First-principles data

Calculations on SiHF3(a) → SiF3(a) + H(a) on NiSi(111)-Ni/Si with rev-vdW-DF2 (remark: not checked against measurements) yield a ΔrE for separately adsorbed species of -1.13 eV.
Calculations on the reaction MoCp2H2 → MoH(C5H5)2* + H* (MoCp2H2 = bis(cyclopentadienyl)dihydridomolybdenum) at a full inhibitor layer of acetylacetone (enol) (bound by Hacac → C5H7O2* + ½ H2; 2.7 per nm²), less one molecule per cell, on clean tungsten (110) surface (slab cell with a surface area of 1.48 nm²) with r2SCAN+rVV10 (remark: not checked against measurements) yield a reaction energy to the adsorbed products, relative to the separated reactants of -2.95 eV.
With rev-vdW-DF2//r2SCAN+rVV10, we obtain for the etch step (*Si)SiCl3 → *SiCl + SiCl2(g) (SiCl2 leaving; once the site has reacted with 2 HCl) on Si(100)-(2×1), with one Cl on each dimer atom (1.18 nm² cell) (remark: r2SCAN+rVV10 missed its lab check on desorption; includes the strain of a crowded layer) a reaction energy including product desorption of 1.06 eV and a desorption energy of the product molecule of 0.35 eV.
With rev-vdW-DF2//r2SCAN+rVV10, we obtain for the reaction phenol → OPh* + H* (by O-H scission) on bare Ru(0001) (1.01 nm² cell) (remark: not checked against measurements) an adsorbed-product state energy with respect to the isolated reactants (with annealing of the surface) of -3.23 eV.
With optB88-vdW//r2SCAN+rVV10, we obtain for the reaction Ru(tmm)(CO)3 → Ru(tmm)(CO)2* + CO* (Ru(tmm)(CO)3 = tricarbonyl(trimethylenemethane)ruthenium) at a full inhibitor layer of aniline (bound by aniline → C6H6N* + H*; 4.5 per nm²), less one molecule per cell, on clean C54-TiSi2(001) (slab cell with a surface area of 1.57 nm²) (remark: not checked against measurements; a spectator ligand has slipped on or left its metal; other bonds change too; the inhibitors move aside, over an unknown barrier; the slab has a lower form) a reaction energy to the adsorbed products, relative to the separated reactants of 0.47 eV.
With r2SCAN+rVV10, we obtain for the reaction Ru(EtCp)* + H2 → RuH* + EtCpH on amorphous SiO2 with 4.1 OH per nm², carrying the product of O-H* + Ru(EtCp)(dmpd) → O-Ru(EtCp)* + Hdmpd (slab cell with a surface area of 1.45 nm²) (remark: not checked against measurements; a structure isn't fully relaxed; one patch of a glass that a learned potential made; the precursor's own reaction is doubtful; the reference surface isn't in its lowest form; the reference surface relaxed to a lower form; the slab has a lower form) an E(separated products) − E(separated reactants) of 3.79 eV and a desorption energy E_des of the gas-phase product of 3.89 eV.
Calculations on the reaction MoOCl4 → MoOCl3* + Cl* at a full inhibitor layer of trimethoxy(propyl)silane (bound by Si(nPr)(OMe)3 → SiC5H13O2* + CH2O* + ½ H2; 2.0 per nm²) on clean molybdenum (110) surface (slab cell with a surface area of 1.54 nm²) with optB88-vdW//r2SCAN+rVV10 (remark: not checked against measurements; the inhibitors move aside, over an unknown barrier) yield a reaction energy to the adsorbed products, relative to the separated reactants of -3.32 eV.
Calculations on the reaction CCHCH2CCCH2CH2CHO* → CCHCH2CCCH2CH2CO* + H* on Ir(211) with rev-vdW-DF2 (remark: not checked against measurements) yield a ΔrE for separately adsorbed species of -0.51 eV.
With HSE06-D3(BJ)//r2SCAN+rVV10, we obtain for the reaction [C5H7O2]* + HfCp(NMe2)3 → NMe2* + [C5H7O2]Hf(C5H5)(NMe2)2* (HfCp(NMe2)3 = (cyclopentadienyl)tris(dimethylamido)hafnium) at a full inhibitor layer of acetylacetone (enol) (bound by Hacac + OH* → C5H7O2* + H2O; 3.3 per nm²) on a-HfO2 with a surface OH coverage of 6.7 per nm² (slab cell with a surface area of 1.19 nm²) (remark: not checked against measurements; one patch of a glass that a learned potential made) a reaction energy to the adsorbed products, relative to the separated reactants of 0.44 eV.
Calculations on the loss of one H atom from adsorbed BH2Cl to the Cu(111) surface, leaving BHCl* and H* with optB88-vdW//rev-vdW-DF2 (remark: not checked against measurements) yield a ΔrE for separately adsorbed species of 0.35 eV.
Calculations on the reaction AsHC(CH3)3* → AsH* + H* + CH2C(CH3)2(g) (β-hydride elimination; the group's β H atom goes to a surface Ge atom that is three or more bonds from its site) at the two atoms of one dimer (Ge-AsHC(CH3)3 and Ge-H) on Ge-terminated Si(001)-(2×1), clean apart from the reaction site, with Ge as the top atomic layer (lateral cell area of 2.36 nm²) with RPBE//r2SCAN+rVV10 (remark: not checked against measurements) yield a ΔE_rxn (separated products) of 0.13 eV.
With HSE06-D3(BJ)//r2SCAN+rVV10, we obtain for the reaction O-H* + Hf(NMe2)4 → O-Hf(NMe2)3* + HNMe2 (Hf(NMe2)4 = tetrakis(dimethylamido)hafnium) at a full inhibitor layer of bis(dimethylamino)dimethylsilane (bound by SiMe2(NMe2)2 + H* → SiC4H12N* + C2H7N; 1.8 per nm²) on a-Al2O3 with a surface OH coverage of 7.2 per nm² (slab cell with a surface area of 1.11 nm²) (remark: not checked against measurements; one patch of a glass that a learned potential made; the slab has a lower form) a reaction energy to the adsorbed products, relative to the separated reactants of -1.05 eV and an E(separated products) − E(separated reactants) of -0.83 eV.